First-principles data

When MgMn3Se3Te (P3m1) is calculated with r²SCAN (remark: not the ground state), the largest spin moment on one atom is 4.561 μB.